{"formula": "PaSbH₂", "sg": "R-3m", "xc": "r²SCAN shifted to the HSE06 gap", "refractive index extrapolated to infinite wavelength": 5.46, "optical dielectric constant": 29.8, "n(589 nm)": 3.56, "long-wavelength birefringence": 1.297, "birefringence at 589 nm": 0.421, "direct-transition absorption onset at α = 1 × 10⁴ cm⁻¹ [eV]": 0.56}
{"formula": "RbSi₃BO₈", "sg": "C2", "xc": "r²SCAN shifted to the HSE06 gap", "refractive index extrapolated to infinite wavelength": 1.55, "optical dielectric constant": 2.41, "n(589 nm)": 1.56, "long-wavelength birefringence": 0.007, "birefringence at 589 nm": 0.007, "reciprocal dispersive power": 91}
{"formula": "SnIn₂Se₃", "sg": "P2₁/m", "xc": "r²SCAN+rVV10 shifted to the HSE06 gap", "refractive index extrapolated to infinite wavelength": 3.64, "optical dielectric constant": 13.2, "n(589 nm)": 3.71, "long-wavelength birefringence": 0.662, "birefringence at 589 nm": 0.878, "direct-transition absorption onset at α = 1 × 10⁴ cm⁻¹ [eV]": 0.92}
{"formula": "Tm₂SiO₅", "sg": "P2₁/c", "xc": "r²SCAN shifted to the HSE06 gap", "refractive index extrapolated to infinite wavelength": 1.81, "optical dielectric constant": 3.27, "n(589 nm)": 1.83, "long-wavelength birefringence": 0.019, "birefringence at 589 nm": 0.021, "reciprocal dispersive power": 62}
{"formula": "CdCsAsCl₆", "sg": "P312", "xc": "r²SCAN+rVV10 shifted to the HSE06 gap", "refractive index extrapolated to infinite wavelength": 1.85, "optical dielectric constant": 3.43, "n(589 nm)": 1.91, "long-wavelength birefringence": 0.009, "birefringence at 589 nm": 0.013, "reciprocal dispersive power": 19}
{"formula": "CuSO₄", "sg": "P-1", "xc": "r²SCAN shifted to the HSE06 gap", "refractive index extrapolated to infinite wavelength": 1.72, "optical dielectric constant": 2.96, "n(589 nm)": 1.76, "long-wavelength birefringence": 0.146, "birefringence at 589 nm": 0.178, "reciprocal dispersive power": 25, "measured": "CuSO4 (orthorhombic): refractive index = 1.739 (single value listed)"}
{"formula": "C₁₄H₁₂O₅S", "sg": "P-1", "xc": "r²SCAN+rVV10 shifted to the HSE06 gap", "refractive index extrapolated to infinite wavelength": 1.78, "optical dielectric constant": 3.16, "n(589 nm)": 1.83, "long-wavelength birefringence": 0.429, "birefringence at 589 nm": 0.509, "reciprocal dispersive power": 17}
{"formula": "Tl2BeCl4", "sg": "P21/m", "xc": "r²SCAN+rVV10 shifted to the HSE06 gap", "refractive index extrapolated to infinite wavelength": 1.96, "optical dielectric constant": 3.84, "n(589 nm)": 2.01, "long-wavelength birefringence": 0.018, "birefringence at 589 nm": 0.018, "reciprocal dispersive power": 26}
{"formula": "CaZn2(OH)6·2H2O", "sg": "P21/c", "xc": "r²SCAN shifted to the HSE06 gap", "refractive index extrapolated to infinite wavelength": 1.56, "optical dielectric constant": 2.43, "n(589 nm)": 1.57, "long-wavelength birefringence": 0.016, "birefringence at 589 nm": 0.018, "reciprocal dispersive power": 58}
{"formula": "ScHO", "sg": "F-43m", "xc": "r²SCAN shifted to the HSE06 gap", "refractive index extrapolated to infinite wavelength": 2.20, "optical dielectric constant": 4.82, "n(589 nm)": 2.27, "reciprocal dispersive power": 23, "direct-transition absorption onset at α = 1 × 10⁴ cm⁻¹ [eV]": 4.99, "calculated offset of the absorption onset above the band gap [eV]": 0.67}
{"formula": "C₁₄H₁₀O₄N₂", "sg": "P-1", "xc": "r²SCAN+rVV10 shifted to the HSE06 gap", "refractive index extrapolated to infinite wavelength": 1.93, "optical dielectric constant": 3.72, "n(589 nm)": 2.05, "long-wavelength birefringence": 0.816, "birefringence at 589 nm": 1.037, "direct-transition absorption onset at α = 1 × 10⁴ cm⁻¹ [eV]": 3.27}
{"formula": "PaBaKO₄", "sg": "I4mm", "xc": "r²SCAN shifted to the HSE06 gap + SOC", "refractive index extrapolated to infinite wavelength": 1.84, "optical dielectric constant": 3.37, "n(589 nm)": 1.86, "long-wavelength birefringence": 0.066, "birefringence at 589 nm": 0.068, "reciprocal dispersive power": 42}
{"formula": "GaGe₄V₂₀S₄₀", "sg": "I-4", "xc": "r²SCAN shifted to the HSE06 gap", "refractive index extrapolated to infinite wavelength": 3.46, "optical dielectric constant": 12.0, "n(589 nm)": 3.35, "long-wavelength birefringence": 0.094, "birefringence at 589 nm": 0.021, "direct-transition absorption onset at α = 1 × 10⁴ cm⁻¹ [eV]": 1.09}
{"formula": "K5CuAs2", "sg": "R-3m", "xc": "r²SCAN+rVV10 shifted to the HSE06 gap", "refractive index extrapolated to infinite wavelength": 2.42, "optical dielectric constant": 5.86, "n(589 nm)": 2.92, "long-wavelength birefringence": 0.382, "birefringence at 589 nm": 0.748, "direct-transition absorption onset at α = 1 × 10⁴ cm⁻¹ [eV]": 2.14}
{"formula": "beta-CrPO₄", "xc": "r²SCAN+U shifted to the HSE06 gap", "refractive index extrapolated to infinite wavelength": 1.85, "optical dielectric constant": 3.42, "n(589 nm)": 1.88, "long-wavelength birefringence": 0.063, "birefringence at 589 nm": 0.065, "reciprocal dispersive power": 40}
{"formula": "SrGe₇P₁₂", "sg": "R-3", "xc": "r²SCAN shifted to the HSE06 gap", "refractive index extrapolated to infinite wavelength": 3.39, "optical dielectric constant": 11.5, "n(589 nm)": 4.17, "long-wavelength birefringence": 0.178, "birefringence at 589 nm": 0.398, "direct-transition absorption onset at α = 1 × 10⁴ cm⁻¹ [eV]": 1.72}
{"formula": "Pt(NH₃)₄Cl₂·4NH₃", "sg": "P2₁/c", "xc": "r²SCAN+rVV10 shifted to the HSE06 gap", "refractive index extrapolated to infinite wavelength": 1.60, "optical dielectric constant": 2.56, "n(589 nm)": 1.62, "long-wavelength birefringence": 0.006, "birefringence at 589 nm": 0.005, "reciprocal dispersive power": 49}
{"formula": "TmNa₂SbS₄", "sg": "P2/m", "xc": "r²SCAN shifted to the HSE06 gap", "refractive index extrapolated to infinite wavelength": 2.64, "optical dielectric constant": 6.96, "n(589 nm)": 2.93, "long-wavelength birefringence": 0.268, "birefringence at 589 nm": 0.415, "direct-transition absorption onset at α = 1 × 10⁴ cm⁻¹ [eV]": 2.37}
{"formula": "C16H12FNO5S", "sg": "P-1", "xc": "r²SCAN+rVV10 shifted to the HSE06 gap", "refractive index extrapolated to infinite wavelength": 1.73, "optical dielectric constant": 2.99, "n(589 nm)": 1.77, "long-wavelength birefringence": 0.198, "birefringence at 589 nm": 0.221, "reciprocal dispersive power": 25}
{"formula": "Cs5NpS6", "sg": "C2/m", "xc": "r²SCAN+rVV10 shifted to the HSE06 gap", "refractive index extrapolated to infinite wavelength": 2.15, "optical dielectric constant": 4.64, "n(589 nm)": 2.58, "long-wavelength birefringence": 0.019, "birefringence at 589 nm": 0.064, "direct-transition absorption onset at α = 1 × 10⁴ cm⁻¹ [eV]": 2.29}
{"formula": "ScO₂", "sg": "C2/m", "xc": "r²SCAN shifted to the HSE06 gap", "refractive index extrapolated to infinite wavelength": 2.01, "optical dielectric constant": 4.06, "n(589 nm)": 2.05, "long-wavelength birefringence": 0.172, "birefringence at 589 nm": 0.183, "reciprocal dispersive power": 41}
{"formula": "C7H6AgF3N2O2", "sg": "P-1", "xc": "r²SCAN+rVV10 shifted to the HSE06 gap", "refractive index extrapolated to infinite wavelength": 1.71, "optical dielectric constant": 2.92, "n(589 nm)": 1.74, "long-wavelength birefringence": 0.267, "birefringence at 589 nm": 0.294, "reciprocal dispersive power": 28}
{"formula": "Mg2Cr3O8", "sg": "P-1", "xc": "r²SCAN+U shifted to the HSE06 gap", "refractive index extrapolated to infinite wavelength": 2.37, "optical dielectric constant": 5.60, "n(589 nm)": 2.91, "long-wavelength birefringence": 0.583, "birefringence at 589 nm": 1.268, "direct-transition absorption onset at α = 1 × 10⁴ cm⁻¹ [eV]": 2.03}
{"formula": "beta-MnO2", "sg": "P42/mnm", "xc": "r²SCAN+U shifted to the HSE06 gap", "refractive index extrapolated to infinite wavelength": 2.82, "optical dielectric constant": 7.94, "n(589 nm)": 3.19, "long-wavelength birefringence": 0.129, "birefringence at 589 nm": 0.019, "direct-transition absorption onset at α = 1 × 10⁴ cm⁻¹ [eV]": 2.31, "measured": "refractive index = 2.4 (pyrolusite, at 589 nm)"}